Computed values

compound, case, theory, "q_Pt (Hirshfeld, product 1) [e]", length of the newly formed N–H bond in the second product [Å], Mayer bond order of the second product's new nitrogen–hydrogen bond, Hirshfeld charge at the N center of the second product [e]
"homogeneous gas-phase step Pt(2,4-pentanedionate)2 + NH2 ⟶ Pt(CH3C(O)CHC(CH2)O)(2,4-pentanedionate) + NH3", acac: acetylacetonate, ωB97X-D3(BJ), 0.34, 1.01, 1.00, -0.33